{"formula": "corundum (alumina)", "case": "substitutional C impurity at the Al site neighboring a substitutional C impurity at the O site, charge 0, spin 1/2, about C1 symmetry, nucleus: Al with 5 O at 1.83 to 1.98 Å and 1 C at 2.23 Å, 2.23 Å from the atom with the most spin", "xc": "hybrid DFT (HSE06)", "remark": "the isotropic part lacks core polarization", "isotropic hyperfine parameter a for ²⁷Al [MHz]": 20.0, "²⁷Al dipolar hyperfine coupling b (A∥ = a_iso + 2b) [MHz]": 4.76}